Calculated properties

| compound | symmetry | functional | σ/τ (undoped, best-conducting axis, 600 K) [×10¹⁸ per Ω m s] | σ/τ (undoped, best-conducting axis, 900 K) [×10¹⁸ per Ω m s] | undoped conductivity-to-relaxation-time ratio in the second most conductive principal direction at 600 K [×10¹⁸ per Ω m s] | undoped conductivity-to-relaxation-time ratio in the second most conductive principal direction at 900 K [×10¹⁸ per Ω m s] | undoped σ/τ along the least conducting axis at 600 K [×10¹⁸ per Ω m s] | undoped σ/τ along the least conducting axis at 900 K [×10¹⁸ per Ω m s] |
|---|---|---|---|---|---|---|---|---|
| BaAg2SiTe2Se2 | C2 | HSE06+SOC | 0.00039 | 0.015 | 0.00028 | 0.010 | 0.00026 | 0.0093 |